{"compound": "oxygen interstitial near the interface between orthorhombic HfO₂(100) and amorphous SiO₂", "system": "on the a-SiO₂ side, 1.2 Å from interface 1, bonds: 2 O at charge +2, 1 Hf and 1 Si at charge -2", "method": "r²SCAN", "remark": "one site in one model; includes a wider rearrangement of the stack; the defect moves or rebonds away from this site; its depth differs with its charge; the same calculation in HSE06 missed its lab check", "effective electron correlation energy, U_eff, of the defect in charge state +1 [eV]": 1.14, "effective electron correlation energy, U_eff, of the defect in charge state 0 [eV]": 0.93}
{"compound": "aqueous-phase H₂SO₅ oxidation of the Ge-H bond in the GeH₂(GeH₃)-H cluster model of Ge", "system": "concerted oxidation pathway, 3 extra explicit waters, 1 mol L⁻¹ pre-associated etchant", "method": "PBE0-D3(BJ)/SMD//B3LYP-D4", "remark": "this method missed its lab check; the change with temperature is unreliable; B3LYP-D4 and ωB97M-V disagree, so the saddle may be misplaced; ωB97M-V's barriers for Ge and SiGe are far above those from measured etch rates", "log₁₀(k_TST/s⁻¹) per bond (80 °C, [preassociated etchant] = 1 M)": -1.8, "log₁₀(k_TST/s⁻¹) per bond (130 °C, [preassociated etchant] = 1 M)": -1.0}
{"compound": "amorphous indium-zinc oxide (1:1 In:Zn)", "system": "O atom (neighbours In at 2.10 Å (which has 6 O), In at 2.14 Å (5 O), In at 2.15 Å (6 O); 2.86 Å from the defect) at interstitial H (charge -1; as H on metal; nearest metals Zn at 1.6 Å, In at 1.9 Å, Zn at 2.2 Å, In at 3.2 Å and In at 3.2 Å)", "method": "r2SCAN ΔSCF", "remark": "not checked against measurements; a learned potential made the glass; usually not the lowest form at this charge; without the cell's charged background, about 0.2 eV higher per unit of positive charge", "O 1s chemical shift in binding energy, referenced to the average of all O sites in the defect-free film [eV]": -0.40}
{"compound": "the reaction cod* + O* → cyclo[CH2CH2CHCHCH2CHCHCH]* + OH* on Rh(100)", "system": "cod: 1,5-cyclooctadiene", "method": "harmonic transition-state theory on RPBE//rev-vdW-DF2", "remark": "a lower path, on which other bonds change too, may exist", "log10(k_f/s⁻¹) at 200 °C, per site at unit coverages": 1.3, "log10(k_f/s⁻¹) at 300 °C, per site at unit coverages": 3.3, "log10(k_f/s⁻¹) at 400 °C, per site at unit coverages": 4.8, "log₁₀(k_−1/s⁻¹), reverse step, per site with θ = 1 for each reacting adsorbate, T = 300 °C": -1.2}
{"compound": "GaN, layered hexagonal, buckling suppressed by constraint, cation-site dopants Mg (16.7%) and Ti (16.7%)", "system": "ε_xx = ε_yy = -2% referred to the wurtzite phase's (0001) plane, one SQS realization, Ga₃₂Mg₈Ti₈N₄₈", "method": "r²SCAN", "remark": "not checked against measurements", "film energy relative to the wurtzite-type film [meV per formula unit]": 490.0}
{"compound": "reaction Ru(C6H6)(chd)(g) + 17/2 CH3OH(g) → Ru(s) + 17/2 CO(g) + 12 CH4(g)", "system": "chd: 1,3-cyclohexadiene", "method": "ωB97M-V with measured sublimation enthalpies", "remark": "this method missed its lab check", "enthalpy of reaction at 298 K [eV]": -4.23}
{"compound": "OH⁻/N(CH₃)₄⁺ etching of the Ge-H bond of the Ge(SiH₃)₃-H cluster (model for SiGe) in water", "system": "3 explicit H2O added, c(etchant) = 1 mol/L, etchant parts already associated, a second alternative to the lowest path, associative", "method": "r2SCAN-D4/SMD//B3LYP-D4", "remark": "this method missed its lab check; ωB97M-V's barriers for Ge and SiGe are far above those from measured etch rates", "ΔG‡(25 °C, largest rise from reactants or any earlier minimum) [kJ mol⁻¹]": 113.8}
{"compound": "SiH₃Cl* → SiH₂Cl* + H* on F-precovered, Si-terminated TaSi₂(101̄2) (15.7 F/nm²)", "system": "cell cross-section 1.53 nm^2", "method": "rev-vdW-DF2", "remark": "this method missed its lab check on clean surfaces' barriers; the surface itself rearranges; the layer rearranges into a lower form than its reference; an adsorbed state may be short-lived; it may split as it lands; the layer has a lower arrangement that the search missed; counts from the reactant's rearranged layer; the top may be too high, as its layer is in a higher form than the reactant's; the search may have missed a lower arrangement of the layer; may include a further rebuilding of the surface; the saddle is mainly another motion than the bond's breaking", "E_a from the adsorbed reactant [eV]": 1.18}
{"compound": "SiCl₃* → SiCl₂* + Cl* step on Ni-terminated δ-Ni₂Si(100), indexed with b < a < c, at an Si precoverage of 13.4 nm⁻²", "system": "cell cross-section 1.05 nm^2", "method": "rev-vdW-DF2", "remark": "not checked against measurements; the surface itself rearranges; the layer rearranges into a higher form than its reference, and a lower one may exist", "energy change of the surface reaction, each species adsorbed on its own [eV]": -0.69}
{"compound": "amorphous Ga-Zn oxide (Ga:Zn = 5:1)", "system": "O atom (neighbours Ga at 1.84 Å (which has 4 O), Zn at 2.04 Å (3 O), Zn at 2.06 Å (4 O), Zn at 2.10 Å (5 O); 2.65 Å from the defect) at an O vacancy (charge 0; the missing O was bonded to 1 Ga and 2 Zn; nearest metals Ga at 1.5 Å, Zn at 1.6 Å, Zn at 2.5 Å, Ga at 3.2 Å and Ga at 3.5 Å)", "method": "r²SCAN", "remark": "such values missed their lab check; a learned potential made the glass", "¹⁷O quadrupole coupling constant (C_Q) [MHz]": -4.40, "quadrupole asymmetry parameter η": 0.11}
{"compound": "oxidative attack of aqueous H₂O₂, together with HF, on the Ge–Si bond of the SiGe model cluster Ge(OH)₃-SiH₃", "system": "1 mol dm⁻³ preassociated etchant, 3 further water molecules treated explicitly, oxidation in more than one elementary step", "method": "ωB97M-V/C-PCM//B3LYP-D4", "remark": "this method missed its lab check; no saddle was found, so a constrained structure stands in for it", "free energy of the second transition state (Ge–Si bond breaking) relative to the isolated reactants at 25 °C [kJ mol⁻¹]": 29.1}
{"compound": "hydroxylated α-cristobalite SiO₂(101) (single silanols, 4.9 OH/nm²)", "system": "N atom (in F4H3N2W; bonded to H, N and W; donating an H bond to O) of the adsorbed product of the step O-WF5* + N2H4 → O-WF4(NHNH2)* + HF (earlier: WF6 binds at O-H and loses F as HF), θ = 0.61 nm⁻²", "method": "HSE06 ΔSCF on r2SCAN+rVV10 geometries", "remark": "not checked against measurements; the product may have lower forms", "N 1s binding energy shift relative to N bonded to 2 H and N in gas-phase N₂H₄ [eV]": -0.23}
{"compound": "a shorted capacitor of wurtzite Al0.67Sc0.33N (0001) between Mo(110) electrodes", "system": "8 cation planes thick, ordered alloy with zigzag chains of the rarer cation, bcc Mo strained to fit the film, single domain, with 1/3 F added for each outermost cation at its top interface, polarized away from the top interface", "method": "PBEsol with a finer k-mesh on r2SCAN+rVV10 geometries", "remark": "not checked against measurements; an interface reacted; includes any change in the interface's reconstruction", "energy change from the stoichiometric interface (relative to F2 at 0 K, uncorrected) [eV per F added]": -3.38}
{"compound": "Ta", "space_group": "Im3̄m, cubic", "system": "Sn_Ta at the 71° mixed 1/2⟨111⟩ dislocation, slip vector 1/2⟨111⟩ on (110), line sense along ⟨111⟩, one defect per 8.5 Å of dislocation length", "method": "PBEsol", "Sn nearest-neighbour distance in bulk [Å]": 2.88, "Löwdin atomic charge on Sn (bulk) [e]": -0.32}
{"compound": "bare GaAs(110)", "system": "surface As atom (bonded to 3 Ga, and to Al of the adsorbate; 0.2 Å below the adsorbate-free surface's top heavy atom) beside intact adsorbed AlMe3, coverage 0.74 per nm²", "method": "HSE06 ΔSCF on r2SCAN+rVV10 geometries", "remark": "its lab check passed, but had no case like this; its calibration, in a metal, may not carry over", "As 3d5/2 binding energy (referenced to the vacuum level of the adsorbate-free surface, calibrated to one measured line) [eV]": 45.98}
{"compound": "SiH₃CH₃(ads) → SiH₂CH₃(ads) + H(ads) on Si-terminated tetragonal MoSi₂(112), CH₃-precovered at 6.5 nm⁻²", "system": "cell cross-section 1.24 nm^2", "method": "harmonic transition-state theory on rev-vdW-DF2", "remark": "this method missed its lab check on clean surfaces' barriers; the surface itself rearranges; the layer rearranges into a lower form than its reference; the layer has a lower arrangement that the search missed; the barrier may be far too high, as the path may not begin at the reactant's lowest pose; counts from the reactant's rearranged layer; the top may be too high, as its layer is in a higher form than the reactant's; may include a further rebuilding of the surface; the barrier may be far too high, as the top wasn't joined to the reactant; no saddle, as the path falls straight to the products", "log10(k_f/s⁻¹) at 200 °C": 3.3, "log10(k_f/s⁻¹) at 300 °C": 4.5, "log10(k_f/s⁻¹) at 400 °C": 5.4}